Calculated properties

Within transition-state theory on HSE06-D3(BJ)//r2SCAN+rVV10, the reaction N-H* + RuCpEt(CO)2 → N-Ru(C5H5)(CO)2* + C2H6 (RuCpEt(CO)2 = dicarbonyl(cyclopentadienyl)(ethyl)ruthenium) on amorphous Si3N4, surface groups: 4.3 NH2/nm² + 4.3 NH/nm² (cell footprint 1.16 nm², gas pressure set to 10 Pa) (remark: r2SCAN+rVV10 missed its lab check on sticking probabilities; its edge-sharing tetrahedra may be unusually reactive; one patch of a glass that a learned potential made; the slab has a lower form; with estimated vibrations) is found to have a log10 k_fwd (k_fwd in s⁻¹, adsorbed reactant) at 250 °C of -10.5.
The reaction [C4H11O2Si]* + Ru(tmm)(CO)3 → [C4H11O2Si]Ru(tmm)(CO)2* + CO (Ru(tmm)(CO)3 = tricarbonyl(trimethylenemethane)ruthenium) at a full inhibitor layer of butyltrihydroxysilane (bound by Si(nBu)(OH)3 + H* → SiC4H11O2* + H2O; 2.8 per nm²), less one molecule per cell, on a-SiO2 with an OH site density of 4.1 sites/nm² (cell footprint 1.45 nm², gas pressure set to 10 Pa) was studied in transition-state theory on optB88-vdW//r2SCAN+rVV10 (remark: not checked against measurements; from a constrained structure, not a true saddle; one patch of a glass that a learned potential made; the slab has a lower form; with estimated vibrations), where its log10 k_fwd (k_fwd in s⁻¹, adsorbed reactant) at 250 °C equals -4.8.
The reaction Hf(NMe2)4 → HfC8H24N4(H)* (in which the surface's O-H bond parts, with what it took from the surface in brackets; Hf(NMe2)4 = tetrakis(dimethylamido)hafnium) at a full inhibitor layer of butylamine (bound by BuNH2 + OH* → C4H10N* + H2O; 4.2 per nm²), less one molecule per cell, on a-HfO2 with an OH site density of 6.7 sites/nm² (cell footprint 1.19 nm², gas pressure set to 10 Pa) was studied in transition-state theory on ωB97M-V//r2SCAN+rVV10 (remark: not checked against measurements; from a constrained structure, not a true saddle; one patch of a glass that a learned potential made; the top may be a constrained point on the way into the layer; with estimated vibrations), where its log10 k_fwd (k_fwd in s⁻¹, adsorbed reactant) at 250 °C equals 1.5.
Within transition-state theory on optB88-vdW//r2SCAN+rVV10, the reaction [C2H5O]* + HfCl4 → Cl* + [C2H5O]HfCl3 at a full inhibitor layer of ethanol (bound by EtOH + OH* → C2H5O* + H2O; 5.4 per nm²), less one molecule per cell, on amorphous Al2O3 with 7.2 OH per nm² (1.11 nm² cell, gas at 10 Pa) (remark: not checked against measurements; from a constrained structure, not a true saddle; one patch of a glass that a learned potential made; the products lie above the transition state; the slab has a lower form; with estimated vibrations) is found to have a log10 k_fwd (k_fwd in s⁻¹, adsorbed reactant) at 250 °C of 2.5.